1. MnTiO4 (P21/c, no. 14): HSE06 maximum local magnetic moment 2.55 μB, Js 0.00 T, lowest energy among non-FM spin configurations, referenced to FM -6 meV per magnetic atom
2. Ca4Ga6O12(O2) (Cmc21, no. 36), (131) facet: r²SCAN E_surf 1.11 J m⁻²
3. Cu2CdGeTeSe3 (Cm, no. 8): HSE06 calculated direct band gap 0.79 eV
4. ZrOs2Si2(001) slab (I4/mmm, no. 139): RPBE hydrogen adsorption energy calculated with the RPBE functional -0.20 eV
5. Rh2Mo3O12 (Pbcn): HSE06 calculated direct band gap 3.01 eV
6. Cs11O3Te2 (R-3c): r2SCAN+rVV10 density 3.99 g/cc, formation energy with respect to competing phases 95 meV per atom, cohesive energy 2.47 eV/atom, DOS at the Fermi level 0.18 per eV per atom
7. Hf9PdZn3Pb (P63/mmc, no. 194): r2SCAN+rVV10 net spin moment 0.00 Bohr magnetons per atom
8. FePd12Pt3 (Im-3m, no. 229): r²SCAN maximum local magnetic moment 3.60 μB, Js 0.44 T, unsigned degree of spin polarisation at EF 54 %, lowest energy among non-FM spin configurations, referenced to FM 118 meV per magnetic atom